ωB97X-V predicts that the reactant complex (RC) of the protolysis RuOF4(g) + H2O2(g) → RuO(OOH)F3(g) + HF(g) (singlet state) has a Hirshfeld group charge Q of the atoms originating from the first reactant of -0.09 e.